First-principles data

TlCdPd2 [P4/mmm, no. 123]
functional: DFT-r2SCAN
ΔHf: -0.3 eV per atom